Calculated properties

r2SCAN+rVV10 predicts that one CO molecule in densified form of amorphous SiO₂ (at rest in the lowest-energy site of one cell, centered 2.42 Å from the nearest atom of the pristine glass, shortest contact C–O 2.60 Å) (remark: the glass is a bond-switching model) has a QTAIM charge of the molecule of -0.02 e, a molecular bond length d of 1.134 angstrom, a largest atomic displacement u_max (glass atoms only) of 0.26 angstrom and a host strain energy of 0.13 eV.

r2SCAN+rVV10 gives one NO molecule in organosilicate glass (SiCOH) with two methyl groups to three Si (modelled as Si27C18O45H54) (at one cell's bottleneck, centred 1.68 Å from the nearest atom of the undisturbed glass, closest contact N to H 2.51 Å, at the transition state) (remark: the glass is a bond-switching model; the search can miss sites where the gas takes an electron or reacts; one of the path's saddles is unconfirmed, so the barrier may be too low; the top is approximate, as no saddle converged) a QTAIM charge of the molecule of -0.02 e, an on-molecule spin as a fraction of the free-molecule spin (S/S_free) of 0.99, a molecular bond length d of 1.165 angstrom, a largest atomic displacement u_max (glass atoms only) of 1.38 angstrom and a host strain energy of 0.10 eV.